r2SCAN+U predicts that the Mg₄VO₅ (0001) surface in P6₃/mmc, hexagonal (remark: may be polar) has a surface energy of 2.19 J/m².
r2SCAN+rVV10 predicts that the Mg₆Be₂₄Se₂₅S₅ (001) surface in Pm, monoclinic has a surface energy of 0.66 J/m².
DFT (r2SCAN) predicts that the NaCaTi₂W₂Co₄GeAs₅ (001) surface in Pm, monoclinic (NM calculation) has a surface energy of 0.94 J/m².
DFT (r2SCAN) gives the Li₂Cd₃SiTe₆ (010) surface in P1, triclinic a surface energy of 0.19 J/m².
DFT-PBEsol predicts that the (010) surface of LiPd3H4 in Pbam has a surface energy of 0.96 J/m².
r2SCAN+rVV10 predicts that the Ga₃OCl₅ (102̄) surface in P1̄, triclinic (remark: perhaps lowered by a distortion) has a surface energy of 0.18 J/m².
DFT (r2SCAN) predicts that the Nd₃ON₂ (011̄3) surface in P3̄m1, trigonal (remark: may be polar) has a surface energy of 0.93 J/m².
r2SCAN+rVV10 gives the Cd₄BeSe₅ (210) surface in I4̄, tetragonal a surface energy of 0.50 J/m².
DFT (r2SCAN) gives the (100) surface of RbBa3O2 in Cmcm a surface energy of 0.14 J/m².
DFT (r2SCAN) predicts that the CuGaSi₂As₄ (211) surface in I4̄2m, tetragonal has a surface energy of 0.78 J/m².
DFT (r2SCAN) predicts that the Ca₃Al₂Sb₄ (001) surface in C2/c, monoclinic has a surface energy of 0.52 J/m².
r2SCAN+rVV10 gives the Sc₃As₂S (103) surface in Immm, orthorhombic a surface energy of 0.86 J/m².
DFT (r2SCAN) predicts that the Mg₂GaSbN₄ (112) surface in I4̄2m, tetragonal (remark: may be polar) has a surface energy of 1.58 J/m².
DFT (r2SCAN) gives the (001) surface of Cs2VSe3 in Cmcm a surface energy of 0.17 J/m².
r2SCAN+rVV10 predicts that the Zn₂GeSiAs₄ (103) surface in I4̄2m, tetragonal has a surface energy of 1.00 J/m².
DFT (r2SCAN) gives the NaBa₃O₂ (012) surface in Pmmn, orthorhombic a surface energy of 0.21 J/m².
r2SCAN+rVV10 predicts that the (311) surface of Ba2CdTaO6 in Fm-3m has a surface energy of 1.15 J/m².
DFT-PBEsol gives the ScOsGe (112̄1) surface in P6̄2m, hexagonal a surface energy of 1.98 J/m².
DFT (r2SCAN) predicts that the PaCoGe (101̄3) surface in P6₃mc, hexagonal (NM calculation) (remark: may be polar) has a surface energy of 1.69 J/m².
DFT (r2SCAN) gives the (2-1-12) surface of BaRu2O6 in P-31m a surface energy of 0.80 J/m².
DFT (r2SCAN) predicts that the (11-20) surface of Ta9Ir8AuGa2Ge7 in P3m1 has a surface energy of 2.55 J/m².
DFT (r2SCAN) gives the Co₇Ni₈Ga (001) surface in Pmm2, orthorhombic a surface energy of 2.07 J/m².
DFT (r2SCAN) gives the L12 PdCu₃ (221) surface a surface energy of 1.71 J/m².
DFT (LDA) gives the PtSbSe (201) surface in P2₁3, cubic a surface energy of 0.83 J/m².